Simulation summary

Mg3Hf2TiN6, (100) film, about 13 Å thick (on the ordered crystal's own axes), with Ca for the outermost Mg; HISS; valence band maximum below the vacuum level: 3.52 eV
YAuAgAl (space group #216), (110) surface, 9.5 Å slab; DFT-r2SCAN; DOS near E_F (about ±0.2 eV): 0.483 states/eV per atom
Nb2Ru3Ni3Al4 (space group #1), Ni(Ru) (q = 0) center (site 2 of 3), 36-atom supercell, elemental reference states; DFT-r2SCAN; defect formation energy: 0.71 eV
TiNbZnSn (space group Pmmm), neutral Sn-on-Zn antisite, 32-atom cell; HSE12s; DOS near E_F (about ±0.4 eV): 0.371 states/eV per atom
triclinic La2W2O9, Sc(La) center (site 1 of 2), 1 out of 4; DFT-HSE06; unit-cell parameter a: 7.021 Å; unit-cell edge length b: 7.444 Å; cell length c: 7.277 Å; average distance from the dopant site to its 9 nearest neighbors: 2.508 Å; relative change in mean atomic volume: -1.186 %
TaW4Mo (space group #164), (11-20) surface, 11.2 Å slab; MS0; work function Φ: 4.73 eV
Hf3S2SeTe3, neutral S vacancy in a sheet, 36-atom cell; r2SCAN+D3(BJ) (remark: doubtful); work function Φ: 4.41 eV
PdAuAgIn (space group #119), Ni(Pd) center, 1 out of 8; DFT-r2SCAN; unit-cell parameter a: 4.209 Å; cell length c: 7.797 Å; average distance from the dopant site to its 12 nearest neighbors: 2.869 Å; relative change in mean atomic volume: -0.743 %
Ga2BAs3 (space group I-4m2), (100) surface, 9.4 Å film; MS-PBEl (remark: doubtful: the gap is so narrow that the bands may be crossed or inverted); calculated bandgap: 0.07 eV
K2MgGeS4 (space group #5), (100) surface, 7.1 Å slab; DFT-PBEsol; valence band maximum below the vacuum level: 4.72 eV
PdTeO3 (space group #12); r2SCAN+rVV10; compression modulus: 58 GPa
Ni5InP (space group #123), Sb(P) center, 1 out of 4; DFT-PBEsol; ΔE_sub: 2.53 eV
Cu2O (space group #224), (311) surface, 5.1 Å slab; MACE-MPA-0 (machine-learned potential); E_surf: 0.58 J/m^2
Ta2TiSi2C5 (space group #156); DFT-r2SCAN; DOS near E_F (about ±0.4 eV): 0.303 states/eV per atom
AgCl (space group R3m); DFT-HSE06; calculated largest E_g near the Fermi energy: 2.770 eV; calculated HOMO-LUMO energy gap ΔE_HL: 2.770 eV [expt.: AgCl (rock-salt, Fm-3m): band gap = 3.3 eV (indirect)]
Ti3Pt (space group #223), Nb(Ti) center, 1 out of 24; DFT-HSE06; DOS near E_F (about ±0.4 eV): 0.809 states/eV per atom